Calculated properties

Task: estimate the PET-OMat-S (machine-learned potential) result for W substituting for Mo in NbMoCN (R3m) (1 in 7).
Answer: substitution energy 0.32 eV

Q: What does PET-OMat-S (machine-learned potential) give for Al$_\text{Si}$ (site 3 of 4) in ordered Sn$_{0.2}$Ge$_{0.4}$Si$_{0.4}$ (#8) (1 in 12)?
A: The substitution energy is -0.13 eV.

Q: What does PBE+D3(BJ) give for Mo$_\text{W}$ in NbWS$_2$Se$_2$ (#187) (1 in 4)?
A: The substitution energy is -0.21 eV.

Q: What does GGA-PBE give for Pd substituting for Pt in ZrPtSi (Pnma) (1 in 8)?
A: The substitution energy is 0.45 eV.

Task: estimate the PBE+D3(BJ) result for Te$_\text{Se}$ (site 1 of 3) in HfSn$_4$S$_7$Se$_3$ (#1) (1 in 6).
Answer: substitution energy 0.56 eV

Q: What does DFT-LDA give for Ge$_\text{Sn}$ in zinc-blende Sn$_{0.5}$Si$_{0.5}$ (1 in 16) (remark: doubtful: it includes the strain energy of another functional's geometry)?
A: The substitution energy is -0.10 eV.

Task: estimate the SCAN result for N$_\text{C}$ (next to 1 Hf and 3 Mo) in Hf$_2$MoSiC$_4$ (#156) (1 in 16) (remark: doubtful: it includes the strain energy of another functional's geometry).
Answer: substitution energy -1.60 eV

Q: What does r²SCAN give for Sc$_\text{Y}$ in half-Heusler yttrium platinum antimonide (1 in 8) (remark: doubtful: it includes the strain energy of another functional's geometry)?
A: The substitution energy is 0.26 eV.

Task: estimate the r²SCAN result for Al$_\text{C}$ in CSi$_7$ (#25) (1 in 4) (remark: doubtful).
Answer: substitution energy -0.21 eV

Q: What does r²SCAN give for Ge$_\text{Si}$ (site 4 of 4) in ordered Sn$_{0.2}$Si$_{0.8}$C (#160) (1 in 16) (remark: doubtful: it includes the strain energy of another functional's geometry)?
A: The substitution energy is 1.29 eV.

Q: What does GGA-PBE give for Mg$_\text{Al}$ (site 1 of 2) in InAl$_2$As$_3$ (#156) (under -1% of biaxial strain in the (0001) plane ({111} on the underlying cubic axes), 1 in 8)?
A: The substitution energy is 0.49 eV.

Q: What does rev-vdW-DF2 give for Ge$_\text{Si}$ (next to 6 Ni and 3 Pd) in PdNiSi (#157) (1 in 9) (remark: doubtful: it includes the strain energy of another functional's geometry)?
A: The substitution energy is 0.92 eV.

Task: estimate the GGA-PBEsol result for B substituting for N in Hf4C3N (Cmmm) (1 in 4).
Answer: substitution energy 3.26 eV

Q: What does GGA-PBEsol give for Sc$_\text{Zr}$ in a sheet of zirconium diselenide (1 in 12)?
A: The substitution energy is 0.58 eV.

Task: estimate the SevenNet-0 (machine-learned potential) result for Si$_\text{Al}$ (next to 8 Al and 4 Ga) in ordered Ga$_{0.25}$Al$_{0.75}$ (#65) (1 in 24).
Answer: substitution energy 0.38 eV

Q: What does r²SCAN give for Cu$_\text{Zn}$ in MgZnSn$_2$O$_6$ (#146) (1 in 4)?
A: The substitution energy is 2.53 eV.